Simulation summary

## CrCsF3 in Cc
r²SCAN+rVV10 results
net moment: 0.00 μB per atom

## PaC in Fm-3m
r²SCAN results
net moment: 0.00 μB per atom

## Co5F16Na3 in P-1
r²SCAN+U results
net moment: 0.50 μB per atom

## CuMg3O4 in C2/m
r²SCAN results
net moment: 0.00 μB per atom

## ScTiFeSi2 in C2/m
r²SCAN results
net moment: 0.00 μB per atom

## Be2KO3Rb in Pnma
r²SCAN+rVV10 results
net moment: 0.00 μB per atom

## Cl3GaSi in P2/m
r²SCAN+rVV10 results
net moment: 0.00 μB per atom

## Ge2Li4Mn3P6 in C222
r²SCAN results
net moment: 0.28 μB per atom

## willemite (zinc silicate)
r²SCAN results
net moment: 0.00 μB per atom

## CoPRu in P-62m
r²SCAN+rVV10 results
net moment: 0.51 μB per atom

## Na2Sc2Sb2O in I4/mmm
r²SCAN+rVV10 results
net moment: 0.00 μB per atom

## Zr2Co3Ni in R-3m
r²SCAN results
net moment: 0.55 μB per atom

## AsS2Sb2 in C2/m
r²SCAN+D4 results
net moment: 0.00 μB per atom

## kuznetsovite (AsClHg3O4)
r²SCAN results
net moment: 0.00 μB per atom

## O3-sodium chromite
GGA-PBE results
net moment: 0.00 μB per atom

## BrSe2Tl5 in I4/mcm
r²SCAN results
net moment: 0.00 μB per atom